ilmenite-type magnesium metasilicate, Au_{Si}, 25% Au by LDA -> total spin magnetic moment of the cell 1 Bohr magnetons, maximum spin magnetic moment on a single atom 0.364 Bohr magnetons
CdI2-type nickel dioxide, In_{Ni}, 1 in 9 by HLE16 (remark: doubtful) -> total spin magnetic moment of the cell 0.002 Bohr magnetons, maximum spin magnetic moment on a single atom 0.002 Bohr magnetons
orthorhombic barium titanate, neutral Ti_{Ba}, 30-atom cell by r2SCAN -> total spin magnetic moment of the cell 1.998 Bohr magnetons, maximum spin magnetic moment on a single atom 1.235 Bohr magnetons
TaVIr₂Ge₂ in Pm, neutral Vac_{Ir} (site 6 of 8), 48-atom cell by r2SCAN -> total spin magnetic moment of the cell 1 Bohr magnetons, maximum spin magnetic moment on a single atom 1.416 Bohr magnetons
Mg3BN3 in P4/mmm, Cu substituting for B, 1 in 8 by v2-sregTM -> total spin magnetic moment of the cell 2 Bohr magnetons, maximum spin magnetic moment on a single atom 0.168 Bohr magnetons
Ca₂MnTaO₆ in P2₁/m, neutral V_{Ca} (site 2 of 2), 40-atom cell by r2SCAN+rVV10 -> total spin magnetic moment of the cell 14 Bohr magnetons, maximum spin magnetic moment on a single atom 3.126 Bohr magnetons
Hf5SSe9 in P3m1, neutral Cu interstitial, 60-atom cell by RS-DDH (remark: doubtful) -> total spin magnetic moment of the cell 0.500 Bohr magnetons, maximum spin magnetic moment on a single atom 0.084 Bohr magnetons
CsAgSiAs₂ in C2/m, neutral V_{Ag}, 30-atom cell by SCAN (remark: doubtful) -> total spin magnetic moment of the cell 0.913 Bohr magnetons
hexagonal YGaO₃ in P6₃cm, Cd_{Ga}, 1 in 6 by r2SCAN+rVV10 -> total spin magnetic moment of the cell 1 Bohr magnetons, maximum spin magnetic moment on a single atom 0.190 Bohr magnetons
La₂W₂O₉ in P1̄, Lu_{W} (6-fold site), 1 in 4 by r2SCAN+rVV10 -> total spin magnetic moment of the cell 3 Bohr magnetons, maximum spin magnetic moment on a single atom 0.776 Bohr magnetons
Sc₂H₂ClBr₃ in P3m1, Te_{Br} (site 3 of 3), 1 in 12 by optB88-vdW (remark: doubtful: the moment doesn't fit the electron count, so bands are partly filled on this k-mesh) -> total spin magnetic moment of the cell 0.778 Bohr magnetons, maximum spin magnetic moment on a single atom 0.460 Bohr magnetons
InGaB₂N₄ in I4̄2m, neutral V_{N}, 32-atom cell by PBEsol (remark: doubtful) -> total spin magnetic moment of the cell 0.216 Bohr magnetons, maximum spin magnetic moment on a single atom 0.018 Bohr magnetons
sodalite-type tetracalcium trialuminate, H_{O} (3-fold site), 1 in 26 by optB86b-vdW (remark: doubtful) -> total spin magnetic moment of the cell 0.405 Bohr magnetons, maximum spin magnetic moment on a single atom 0.014 Bohr magnetons
SbTaO₄ in Pnna, W_{Ta}, 1 in 8 by r2SCAN+rVV10 -> total spin magnetic moment of the cell 1 Bohr magnetons, maximum spin magnetic moment on a single atom 0.441 Bohr magnetons
ST12 germanium, Mn_{Ge} (site 1 of 2), 1 in 48 by PBEsol -> total spin magnetic moment of the cell 3 Bohr magnetons, maximum spin magnetic moment on a single atom 3.148 Bohr magnetons
Na2Cu3Ge4O12 in P-1, Sb substituting for Ge (5-fold site), 1 in 8 by HSE03 (remark: not the ground state; doubtful) -> total spin magnetic moment of the cell 3 Bohr magnetons, maximum spin magnetic moment on a single atom 0.743 Bohr magnetons
CuBC4N4 in P-43m, Ru substituting for Cu, 1 in 4 by r2SCAN -> total spin magnetic moment of the cell 3 Bohr magnetons, maximum spin magnetic moment on a single atom 1.846 Bohr magnetons
ferroelectric LiNbO3 in R3c, Pt substituting for Nb, 1 in 8 by r2SCAN -> total spin magnetic moment of the cell 0.999 Bohr magnetons, maximum spin magnetic moment on a single atom 0.374 Bohr magnetons
MgZn₃O₄ in Pmc2₁, N_{O} (site 3 of 4), 1 in 16 by mBEEF -> total spin magnetic moment of the cell 1 Bohr magnetons, maximum spin magnetic moment on a single atom 0.510 Bohr magnetons
Rb₃TaS₂Se₂ in Fmm2, As_{S}, 12.5% As by r2SCAN -> total spin magnetic moment of the cell 1 Bohr magnetons, maximum spin magnetic moment on a single atom 0.377 Bohr magnetons
stannite Cu2CdSiTe4 in I-42m, Rh substituting for Cu, 1 in 8 by PBEsol (remark: doubtful: the moment doesn't fit the electron count, so bands are partly filled on this k-mesh) -> total spin magnetic moment of the cell 0.593 Bohr magnetons, maximum spin magnetic moment on a single atom 0.235 Bohr magnetons
Al₅P₃AsSb in R3m, Te_{P} (site 2 of 3), 1 in 12 by SOGGA (remark: doubtful) -> total spin magnetic moment of the cell 0.334 Bohr magnetons, maximum spin magnetic moment on a single atom 0.005 Bohr magnetons
RbCo₂Se₂ in I4/mmm, Te_{Se}, 1 in 10 by HSE12 (remark: doubtful: the cells may be in different spin or electronic states, so their differences needn't come from the stated change) -> total spin magnetic moment of the cell 25 Bohr magnetons, maximum spin magnetic moment on a single atom 2.428 Bohr magnetons
chalcopyrite silver aluminum selenide in I4̄2d, Fe_{Al}, 1 in 8 by r2SCAN -> total spin magnetic moment of the cell 5 Bohr magnetons, maximum spin magnetic moment on a single atom 3.692 Bohr magnetons